First-principles data

At the r2SCAN+rVV10 level, TaTe4 [P4/ncc] shows a vibrational free energy F_vib at T = 50 K of 20 meV/atom, a vibrational free energy F_vib at T = 100 K of 14 meV/atom, a vibrational free energy F_vib at T = 200 K of -12 meV/atom, a vibrational free energy F_vib at T = 298 K of -50 meV/atom, a vibrational free energy F_vib at T = 600 K of -211 meV/atom and a vibrational free energy F_vib at T = 1000 K of -485 meV/atom. According to r2SCAN meta-GGA, Ba2PtH6 [Cmce] has a vibrational free energy F_vib at T = 50 K of 125 meV/atom, a vibrational free energy F_vib at T = 100 K of 122 meV/atom, a vibrational free energy F_vib at T = 200 K of 110 meV/atom, a vibrational free energy F_vib at T = 298 K of 93 meV/atom, a vibrational free energy F_vib at T = 600 K of 14 meV/atom and a vibrational free energy F_vib at T = 1000 K of -137 meV/atom. According to r2SCAN+U, Sr₃LaMnCrO₈ [Amm2, no. 38] has a vibrational free energy F_vib at T = 50 K of 58 meV/atom, a vibrational free energy F_vib at T = 100 K of 57 meV/atom, a vibrational free energy F_vib at T = 200 K of 47 meV/atom, a vibrational free energy F_vib at T = 298 K of 29 meV/atom, a vibrational free energy F_vib at T = 600 K of -65 meV/atom and a vibrational free energy F_vib at T = 1000 K of -245 meV/atom. At the r2SCAN+rVV10 level, TaNiS₅ [Cmcm, no. 63] shows a vibrational free energy F_vib at T = 50 K of 44 meV/atom, a vibrational free energy F_vib at T = 100 K of 42 meV/atom, a vibrational free energy F_vib at T = 200 K of 30 meV/atom, a vibrational free energy F_vib at T = 298 K of 8 meV/atom, a vibrational free energy F_vib at T = 600 K of -100 meV/atom and a vibrational free energy F_vib at T = 1000 K of -301 meV/atom.